Simulation summary

Task: estimate the PBEsol (partly with r²SCAN force constants) + T-matrix and Boltzmann transport result for beryllium on the carbon site (BeC) in 3C-SiC in F4̄3m (defect charge +4, off-center Be resembling an interstitial next to a vacancy, scattering by free carriers excluded, 1e20 defects per cm³) (remark: the same calculation in r2SCAN missed its lab check on dopants that give free carriers; the defect's scattering is probably a little low; may not be converged in the phonon mesh; from a small supercell, whose images affect the defect strongly).
Answer: lattice thermal conductivity reduction at 300 K 57 % and extra thermal resistivity at T = 300 K 2.8 m K/kW